Calculated properties

According to ωB97X-D3(BJ), gaseous ScCl3(PH3)⁻ (doublet, anion of: trichloro(phosphine)scandium) has a maximum Cl-Sc-P angle of 138 degrees.